DFT results

Zr2Nb2CN3 [Cmmm, No. 65] by MS-B86bl -> near-Fermi-level density of states (DOS, window half-width ≈ 0.2 eV) 0.344 states/eV per atom
ZrIr2Zn [P4/mmm, No. 123], under biaxial strain of +1.5% in the (110) plane by HSE12s -> near-Fermi-level density of states (DOS, window half-width ≈ 0.2 eV) 0.178 states/eV per atom, avg. Fermi velocity v_F 5.526 10⁵ m/s, energy relative to the unstrained structure 9.021 meV per atom, mean in-plane normal stress in the tension-positive convention 5.974 GPa
MoP2 [Cmc21], +2% biaxial strain in the (100) plane, other dimensions held by HSE06 -> near-Fermi-level density of states (DOS, window half-width ≈ 0.2 eV) 0.108 states/eV per atom, energy relative to the unstrained structure 17.14 meV per atom, mean in-plane normal stress in the tension-positive convention 9.145 GPa
In4Sn [C2/m, No. 12] by TM -> near-Fermi-level density of states (DOS, window half-width ≈ 0.2 eV) 0.438 states/eV per atom
MoIr2 [Cmcm, No. 63] by HISS -> near-Fermi-level density of states (DOS, window half-width ≈ 0.2 eV) 0.411 states/eV per atom
ordered Zr1.5Ti1.5Te2 [Amm2, No. 38], +2% [100] uniaxial strain, lateral dimensions fixed by HSE06+D3(BJ) (remark: doubtful) -> near-Fermi-level density of states (DOS, window half-width ≈ 0.2 eV) 0.296 states/eV per atom
SrRhF6 [R-3] by AM05 -> near-Fermi-level density of states (DOS, window half-width ≈ 0.2 eV) 0.954 states/eV per atom, near-E_F spin polarization -98.05 %, largest on-site spin moment 0.692 μB
TiNbC [R-3m, No. 166] by AM05 -> near-Fermi-level density of states (DOS, window half-width ≈ 0.2 eV) 0.670 states/eV per atom
cubic BaFeO3 [Pm-3m] by rVV10+U -> near-Fermi-level density of states (DOS, window half-width ≈ 0.2 eV) 0.330 states/eV per atom, near-E_F spin polarization 14.27 %, largest on-site spin moment 3.676 μB
Ti3NiPd2Ge3 [Amm2, No. 38] by r2SCAN -> near-Fermi-level density of states (DOS, window half-width ≈ 0.2 eV) 0.491 states/eV per atom
CaFeMnGe2 [I-4m2, No. 119] by mBEEF -> near-Fermi-level density of states (DOS, window half-width ≈ 0.2 eV) 0.672 states/eV per atom, near-E_F spin polarization -24.16 %, largest on-site spin moment 3.551 μB
Zr3AgZn2 [P4/mmm, No. 123] by rev-vdW-DF2 -> near-Fermi-level density of states (DOS, window half-width ≈ 0.2 eV) 0.658 states/eV per atom